First-principles data

According to SG4, a neutral In vacancy in Ir7In [Fm-3m] (32-atom cell) (remark: doubtful) has a density of states within about 0.4 eV of the Fermi level of 0.867 states/eV per atom.

According to HSE06, substitutional Cu on the Ru site in EuP₂Ru₂ [#139] (1 in 10) has a density of states within about 0.4 eV of the Fermi level of 0.343 states/eV per atom, a spin polarisation near the Fermi level of 8.83 %, a net spin moment of the cell of 36.2 μB and a largest spin moment on one atom of 6.910 μB.

At the r²SCAN level, substitutional Ru on the Zr site in cubic zirconium(III) nitride (6.25% Ru) shows a density of states within about 0.4 eV of the Fermi level of 0.352 states/eV per atom.

At the r²SCAN level, neutral antisite Sn on the Ag sublattice (10-fold site) in Ag₁₂In₆Sn [#148] (38-atom cell) shows a density of states within about 0.4 eV of the Fermi level of 0.284 states/eV per atom.

According to PBEsol, CoFe₄Mn₂Pd₅ [#25] (remark: not the ground state) has a density of states within about 0.4 eV of the Fermi level of 0.952 states/eV per atom, a spin polarisation near the Fermi level of -45.11 % and a largest spin moment on one atom of 3.761 μB.

At the HSE06 level, NbS₃SeSn [#46] shows a density of states within about 0.4 eV of the Fermi level of 0.289 states/eV per atom.

According to r²SCAN, a neutral vacant Co site in CoNi₂Pt [#119] (32-atom cell) (remark: doubtful: the cells may be in different spin or electronic states, so their differences needn't come from the stated change) has a density of states within about 0.4 eV of the Fermi level of 0.906 states/eV per atom, a spin polarisation near the Fermi level of -69.16 %, a net spin moment of the cell of 30.34 μB and a largest spin moment on one atom of 2.165 μB.

According to BEEF-vdW, a neutral Rh-on-V antisite (site 1 of 2) in TaV5Rh2 [P-4m2] (32-atom cell) has a density of states within about 0.4 eV of the Fermi level of 1.056 states/eV per atom.

According to LDA, the neutral N interstitial in GaPtSr [#187] (24-atom cell) has a density of states within about 0.4 eV of the Fermi level of 0.497 states/eV per atom.

At the r²SCAN+D3(BJ) level, neutral antisite Sn on the Se sublattice in HfSe₂SnTe₂ [#164] (24-atom cell) shows a density of states within about 0.4 eV of the Fermi level of 0.286 states/eV per atom.

At the PBEsol level, CGe₃Si₅Sn [#8] shows a density of states within about 0.4 eV of the Fermi level of 0.087 states/eV per atom and an energy of mixing from Si5Ge3Sn2 and Si5Ge3C2 in the Cm structure of 85.49 meV/atom.

At the HSE06 level, a neutral Ga vacancy (10-fold site) in YRh2PdGa4 [R-3m] (32-atom cell) shows a density of states within about 0.4 eV of the Fermi level of 0.334 states/eV per atom.

At the rev-vdW-DF2 level, substitutional vanadium on the Sn site (next to 2 S and 4 Te) in S₄Sn₃Te₄Ti [#5] (1 in 6) shows a density of states within about 0.4 eV of the Fermi level of 0.426 states/eV per atom.

At the rVV10 level, a neutral vacant Se site (site 1 of 4) in Pt₂SSe₂Te [#6] (24-atom cell) shows a density of states within about 0.4 eV of the Fermi level of 0.362 states/eV per atom.

At the BEEF-vdW level, Ni substituting for Pt in ZrPtIn [F-43m] (1 in 8) (remark: doubtful: the average over energy may be far from the value at the Fermi level itself, and can even change the other way) shows a density of states within about 0.4 eV of the Fermi level of 1.208 states/eV per atom.

At the rev-vdW-DF2 level, a neutral vacant W site in NbO₄W [#109] (36-atom cell) shows a density of states within about 0.4 eV of the Fermi level of 0.298 states/eV per atom.

According to PBEsol, a neutral Hf-on-Pd antisite (12-fold site) in Hf3Pd4 [R-3] (28-atom cell) has a density of states within about 0.4 eV of the Fermi level of 0.758 states/eV per atom.

At the r²SCAN level, substitutional Bi on the Sn site (next to 1 Ge and 3 Sn) in Ge₄Si₃Sn₅ [#8] (1 in 15) shows a density of states within about 0.4 eV of the Fermi level of 0.199 states/eV per atom.

At the HSE06 level, V3Pt4Ni [Pmmm] shows a density of states within about 0.4 eV of the Fermi level of 0.640 states/eV per atom.

According to r²SCAN, neutral antisite Cu on the Sb sublattice (site 1 of 2) in CuPd₁₂Sb₃ [#123] (32-atom cell) has a density of states within about 0.4 eV of the Fermi level of 0.714 states/eV per atom.

At the PBEsol level, Ag₆AlIn [#123] shows a density of states within about 0.4 eV of the Fermi level of 0.309 states/eV per atom.

According to PBEsol, a neutral Se self-interstitial in La₅Pb₃Se [#193] (36-atom cell) has a density of states within about 0.4 eV of the Fermi level of 0.721 states/eV per atom.

At the WC level, substitutional Ag on the W site in WP₂ (tungsten diphosphide) [#12] (1 in 12) shows a density of states within about 0.4 eV of the Fermi level of 0.340 states/eV per atom.

According to HSE06, substitutional Ir on the Rh site (site 2 of 2) in AgLa₈Rh₅ [#82] (1 in 10) has a density of states within about 0.4 eV of the Fermi level of 0.462 states/eV per atom.